First-principles data

[DFT-r2SCAN] Ca₃Si (Pnma): Si-site Vzz = -1.41 ×10²¹ V/m², asymmetry parameter of the electric field gradient at Si = 0.65
[DFT-r2SCAN] CaCu5Al7 (Imm2): elastic modulus c11 = 200 GPa, elastic modulus c12 = 62.5 GPa, elastic modulus c13 = 52.5 GPa, elastic modulus c22 = 224 GPa, elastic modulus c23 = 44.9 GPa, elastic modulus c33 = 238 GPa